{"compound": "(010)-oriented dimolybdenum nitride surface", "space_group": "Pmmn", "system": "Mo2N-terminated, with Mo2N beneath", "method": "r2SCAN", "E_vac − EF [eV]": 3.75, "experiment": "Mo2N (phase not stated): work function 5.33 eV"}
{"compound": "(10-11)-oriented Al7Ag2Sr3 surface", "space_group": "R-3m", "system": "Sr-terminated, with Al, Sr and Ag beneath", "method": "r2SCAN", "E_vac − EF [eV]": 2.38}
{"compound": "Y4Rh9Ge5", "space_group": "R-3m", "system": "(10-11) surface, ending in Y over Rh, Y and Rh", "method": "r2SCAN", "E_vac − EF [eV]": 3.32}
{"compound": "Zr3TiBi2", "space_group": "Immm", "system": "(011) surface, ending in half a plane of Bi over Zr", "method": "r2SCAN", "E_vac − EF [eV]": 3.89}
{"compound": "(0001)-oriented Al2Ni3Mn surface", "space_group": "P-3m1", "system": "Ni-terminated, with Al beneath", "method": "r2SCAN", "E_vac − EF [eV]": 4.09}
{"compound": "(001)-oriented AgNiCa3 surface", "space_group": "P21/m", "system": "Ca-terminated, with Ag beneath", "method": "r2SCAN", "E_vac − EF [eV]": 2.85}
{"compound": "(0001)-oriented NiLaSb surface", "space_group": "P63/mmc", "system": "terminated by half a plane of La, with NiSb beneath", "method": "r2SCAN", "E_vac − EF [eV]": 1.67}
{"compound": "(101)-oriented Au2SrSi2 surface", "space_group": "I4/mmm", "system": "terminated by half a plane of Sr, with Au beneath", "method": "r2SCAN", "E_vac − EF [eV]": 2.92}
{"compound": "(100)-oriented Zr3ScN surface", "space_group": "Pm-3m", "system": "Zr2N-terminated, with ScZr beneath", "method": "r2SCAN", "E_vac − EF [eV]": 3.39}
{"compound": "(102)-oriented ScGeSe surface", "space_group": "P4/nmm", "system": "Sc-terminated, with Ge beneath", "method": "r2SCAN", "E_vac − EF [eV]": 4.29}
{"compound": "(001)-oriented Sn2Cr surface", "space_group": "Fddd", "system": "Sn-terminated, with Cr beneath", "method": "r2SCAN", "E_vac − EF [eV]": 4.17}
{"compound": "(10-14)-oriented Zr2MgN surface", "space_group": "R-3m", "system": "Zr-terminated, with MgN beneath", "method": "r2SCAN", "E_vac − EF [eV]": 3.69}